Simulation summary

Cu(BF4)F [P-1] / r2SCAN+U+rVV10 / bulk modulus 21 GPa
ThMg3Ru4 [R-3m] / r2SCAN, from the Fermi surface / mean plasma frequency 3.14 eV